DFT results

MgMnBi2S4Cl2 (space group C2/m) by r2SCAN+rVV10 (remark: not the ground state; doubtful: it includes the strain energy of another functional's geometry) -> E_form -1.16 eV/atom
yttrium tetraboride (YB₄) (space group P4/mbm) by SevenNet-l3i5 (machine-learned potential) -> E_form -0.60 eV/atom; vs measured: formation enthalpy = -0.5425 eV/atom (UB4 type, 298 K, reaction calorimetry with Pt)
ScFeAl2 (space group P4/mmm) by HSE (remark: doubtful: it includes the strain energy of another functional's geometry) -> E_form -0.32 eV/atom
Ga₃Mg (space group Pm-3m) by HSE (remark: doubtful: it includes the strain energy of another functional's geometry) -> E_form -0.06 eV/atom
AuCl₄K₅ (space group C2/m) by PET-OMat-S+D3(BJ) (machine-learned potential) -> E_form -1.80 eV/atom
GeLaRh (space group C2/m) by HSE (remark: doubtful: it includes the strain energy of another functional's geometry) -> E_form -1.03 eV/atom
Bi₂PbSeTe₃ (space group Pm) by rev-vdW-DF2 -> E_form -0.31 eV/atom
AsBaIn (space group Pnma) by GGA-PBEsol -> E_form -0.82 eV/atom
nickel bismuthide (NiBi) (space group Cmcm) by LDA (remark: doubtful: it includes the strain energy of another functional's geometry) -> E_form 0.02 eV/atom; vs measured: NiBi (hexagonal, P63/mmc): formation enthalpy = -7.7 kJ/mol (298 K)
Hf₂S₆SeTeZr₂ (space group Cm) by rev-vdW-DF2 -> E_form -1.56 eV/atom
I₂NbSe₂ (space group C2/m) by rev-vdW-DF2 -> E_form -0.74 eV/atom
Au₂SbTe (space group R-3m) by MACE-MPA-0 (machine-learned potential) -> E_form -0.07 eV/atom